S on the Co site at the CSL interface between Si-terminated CoSi$_2$(111) and N-terminated TaN(0001) in the WC structure (substitutional solute on the Co sublattice at 1.5 Å from the interfacial plane, 0.86 nm² per solute, 7:12 supercell matching, rotation 10.9°, in-plane strain in TaN of -2.2% and -2.2%) was studied in r²SCAN (remark: not checked against measurements; an idealized interface, with no sites tried inside the TaN; a lower structure may exist; the clean interface may be only metastable), where its impurity segregation energy with respect to a substitutional lattice site in bulk CoSi$_2$ (negative if bound) equals -0.43 eV.

Ru substituting for Si at the Σ5 (310)[001] symmetric tilt grain boundary in fluorite CoSi2 (one solute atom per 0.89 nm²) was studied in PBEsol (remark: not checked against measurements; the solute relaxes over 1 Å off that site), where its energy of the solute at its most stable segregation site minus that on a substitutional site in bulk CoSi$_2$ equals -1.19 eV.